crystal & symmetry & method & remark & result \\
\hline
orthorhombic C4Ca2Co5 & Fmmm & r2SCAN & - & 400–700 nm absorption cross section per volume of a sphere in water in the small-particle limit 15 μm²/μm³; 700–1350 nm absorption cross section per volume of a sphere in water in the small-particle limit 5.3 μm²/μm³ \\
tetragonal Mg2Pd3 & P4/mmm & r2SCAN & - & 400–700 nm absorption cross section per volume of a sphere in water in the small-particle limit 25 μm²/μm³; 700–1350 nm absorption cross section per volume of a sphere in water in the small-particle limit 4.9 μm²/μm³ \\
quartz-type BPO4 & P3121 & r2SCAN & - & electron DOS effective mass 0.55 m₀; effective density of states in the conduction band at 300 K 1e+19 per cm³; E_CB2 − E_CB1 0.78 eV; valence-band hole effective mass 4.0 m₀; hole density-of-states effective mass 7.5 m₀; hole effective density of states (Nv) at 300 K 5.2e+20 per cm³ \\
Li(NH3)2NH2 & C2221 & r²SCAN+rVV10 & - & effective hole mass parallel to a 4.4 m₀; hole effective mass along the c axis 11 m₀ \\
rhombohedral Ga2Sc2Te & R-3m & r2SCAN & - & unscreened Drude plasma energy 2.39 eV; energy of the lowest plasmon mode 15.60 eV; solar energy absorption of an opaque layer 52 %; visible transmittance T_vis at a film thickness of 10 nm 23 %; bandwidth of hyperbolic dispersion 0.00 eV; average interband dielectric loss factor ε″ over the 800–2500 nm band 21 \\
monoclinic Pb9Rb4 & P2_1/m & r2SCAN & - & Eg (r2SCAN, no SOC) 0.56 eV \\
tetragonal Ag3Sc2Y & P4/mmm & r2SCAN & - & ε1 at 633 nm -2.8; ε2 at 633 nm 6.8 \\
rhombohedral Ca3Rh8Y & R3m & r2SCAN & - & ΔEf -0.54 eV per atom \\
monoclinic CaFeLa4 & P2_1/m & r2SCAN & - & maximum local spin magnetic moment μ_spin within a sphere 2.42 μB \\
orthorhombic BaCa2O4Zn & Cmcm & r2SCAN & - & calculated Eg (direct) 3.82 eV \\
orthorhombic BiCu3S3 & P2_12_12_1 & r2SCAN & - & mean net atomic charge of Bi from Bader analysis 1.24 e; mean net atomic charge of Cu from Bader analysis 0.47 e; mean net atomic charge of S from Bader analysis -0.88 e \\
orthorhombic GaZn5 & Amm2 & r2SCAN & - & mean atomic volume 15.2 Å3/atom \\
C4H6N2OS & P212121 & r²SCAN+rVV10 & - & electron DOS effective mass 6.0 m₀; effective density of states in the conduction band at 300 K 3.7e+20 per cm³; E_CB2 − E_CB1 0.00 eV; valence-band hole effective mass 4.4 m₀; hole density-of-states effective mass 6.4 m₀; hole effective density of states (Nv) at 300 K 4e+20 per cm³ \\
tetragonal AlGaS4Tl2 & I-4 & r²SCAN shifted to the HSE06 gap + spin-orbit coupling & - & calculated optical absorption onset relative to Eg 0.43 eV; direct absorption edge (α = 10 μm⁻¹) 3.43 eV; linear absorption coefficient (direct transitions, 589 nm) 0.00 per μm; limiting efficiency of a 0.5-micrometre-thick solar cell based on the direct absorption spectrum 5.4 % \\
rhombohedral CaLa2P & R-3m & r²SCAN+rVV10 & - & maximum local spin magnetic moment μ_spin within a sphere 0.16 μB \\
orthorhombic CuGdZn2 & Cmcm & r2SCAN & - & partial DOS of Gd 5d states at EF per eV and Gd atom 0.97; partial DOS of Gd 4f states at EF per eV and Gd atom 0.046; partial DOS of Cu 3d states at EF per eV and Cu atom 0.070; partial DOS of Zn 3d states at EF per eV and Zn atom 0.010 \\
monoclinic Ca3Si2O6(OH)2·2H2O & Cc & r2SCAN & - & C46 -5.3 GPa \\
hexagonal GeN2SnY4 & P-6m2 & r2SCAN & - & compression modulus 104 GPa \\
monoclinic Au2Cu2In & C2/m & r2SCAN & - & C11 126 GPa; C12 138 GPa; C13 113 GPa; C22 141 GPa; C23 119 GPa; C33 182 GPa \\
trigonal Cl6LiPuTl & P-31c & r²SCAN+rVV10 & - & me* 22.00 m₀ \\
orthorhombic GeIrY & Pnma & r2SCAN & - & partial DOS of Y 4d states at EF per eV and Y atom 0.34; partial DOS of Ir 5d states at EF per eV and Ir atom 0.31; partial DOS of Ge 4s states at EF per eV and Ge atom 0.027; partial DOS of Ge 4p states at EF per eV and Ge atom 0.20 \\
tetragonal Pd4SnTiZn2 & P4/mmm & r2SCAN & - & C11 226 GPa; C12 91.5 GPa; C13 152 GPa; C33 153 GPa; C44 70.8 GPa; C66 12.3 GPa \\
orthorhombic phosphorus & Amm2 & r²SCAN+rVV10 shifted to the HSE06 gap & - & calculated optical absorption onset relative to Eg 0.41 eV; direct absorption edge (α = 10 μm⁻¹) 2.32 eV; linear absorption coefficient (direct transitions, 589 nm) 3.6 per μm; limiting efficiency of a 0.5-micrometre-thick solar cell based on the direct absorption spectrum 19.1 % \\
Sc4O & Cmce & r2SCAN & - & μ0M 0.30 T; P(EF) -50 % \\
monoclinic BiGaSr3 & C2/m & r²SCAN+rVV10 & - & magnitude of the Bi quadrupole coupling constant 168 MHz; highest ν_NQR(Bi) 27.4 MHz \\
monoclinic F7RhY & P2_1/c & r2SCAN & - & electron DOS effective mass 40 m₀; effective density of states in the conduction band at 300 K 6.3e+21 per cm³; energy offset of the next same-spin conduction band 0.00 eV; valence-band hole effective mass 22 m₀; hole density-of-states effective mass 16 m₀; hole effective density of states (Nv) at 300 K 1.7e+21 per cm³ \\
cubic AlLiNbOs & F-43m & r2SCAN & - & perceptual lightness L* 75; a* coordinate in CIELAB color space -4; b* (CIELAB color) 5; CIELAB chroma C* 6 \\
CaNbRu & P4/nmm & r2SCAN & - & average interband dielectric loss factor ε″ over the 800–2500 nm band 22 \\
Ho2Ti2O7 & Fd-3m & r2SCAN & - & average Bader volume of Ho 12.7 Å3; average Bader volume of Ti 6.8 Å3; average Bader volume of O 12.6 Å3 \\
orthorhombic RhTi3 & Cmcm & r2SCAN & - & magnetization M 0.00 μB per atom \\
orthorhombic Fe5Pt & Cmmm & r2SCAN & - & perceptual lightness L* 80; a* coordinate in CIELAB color space -2; b* (CIELAB color) 5; CIELAB chroma C* 5 \\
hexagonal AuGdIn & P-62m & r2SCAN & metallic, and in good metals electrons carry most of the heat & ratio of bulk to shear moduli (K/G) 2.58; P-wave velocity VP 3.51 km/s; shear sound velocity 1.77 km/s; average elastic wave velocity vm 1.99 km/s; Debye temp. 207 K; minimum lattice thermal conductivity 0.48 W m-1 K-1 \\